{"formula": "LiFeSi2O6", "sg": "C2/c", "xc": "PBE", "E_f [eV per atom]": -2.29}
{"formula": "lithium gallium telluride", "sg": "P4_12_12", "xc": "r²SCAN+rVV10", "net magnetization [μ_B/atom]": 0.00}
{"formula": "RbFeBr3", "sg": "I4/mcm", "xc": "r²SCAN", "degree of spin polarisation of a current flowing in the best direction [%]": 0.0, "max. AM spin splitting [eV]": 0.00, "avg. altermagnetic splitting ΔE_avg [eV]": 0.000, "E(lowest non-altermagnetic order) − E(lowest altermagnetic order) [meV per magnetic atom]": 0.0}
{"formula": "ThPtIn2", "sg": "Cmcm", "xc": "r²SCAN", "net magnetization [μ_B/atom]": 0.00}
{"formula": "europium hexaboride", "sg": "Pm-3m", "measured": "saturation magnetisation = 1.1 T (low temperature)", "xc": "r²SCAN", "maximum local magnetic moment [Bohr magnetons]": 6.73, "volume magnetization μ0M [T]": 1.11, "spin polarization ratio at the Fermi energy (absolute value) [%]": 85, "magnetic energy difference ΔE = E_other − EFM (lowest-energy other order) [meV per magnetic atom]": 4}
{"formula": "antiperovskite La3InN", "sg": "Pm-3m", "xc": "r²SCAN", "bulk elastic modulus [GPa]": 70}
{"formula": "Ca2CoTaO6", "sg": "P21/m", "xc": "r²SCAN+U", "E_f [eV per atom]": -2.85}
{"formula": "uranyl metaborate", "sg": "C2/c", "xc": "r²SCAN+rVV10", "bulk elastic modulus [GPa]": 54}
{"formula": "KBaTl4", "sg": "P-6m2", "xc": "r²SCAN", "average volume per atom [A^3/atom]": 34.1}
{"formula": "Ag5Fe3O8", "sg": "R-3m", "xc": "r²SCAN+U", "average volume per atom [A^3/atom]": 12.9}
{"formula": "Cs2KMoF6", "sg": "Fm-3m", "xc": "PBE", "average volume per atom [A^3/atom]": 20.5}
{"formula": "PbVO3", "sg": "I2_13", "xc": "a learned potential, which relaxed it where DFT didn't", "equilibrium volume predicted by a machine-learned interatomic potential [A^3/atom]": 13.64, "formation energy after relaxation with a machine-learned potential only [eV per atom]": -1.788, "energy relative to competing phases after MLIP-only relaxation [meV/atom]": 238}
{"formula": "Na4GeO3", "sg": "Cc", "xc": "r²SCAN", "average volume per atom [A^3/atom]": 15.1}
{"formula": "Li2FeF4", "sg": "Cmmm", "xc": "PBE", "average volume per atom [A^3/atom]": 11.4}
{"formula": "CsNiO2", "sg": "I-42d", "xc": "r²SCAN+U", "net magnetization [μ_B/atom]": 0.00}
{"formula": "Fe4CuP", "sg": "P-3m1", "xc": "r²SCAN", "E_f [eV per atom]": -0.01}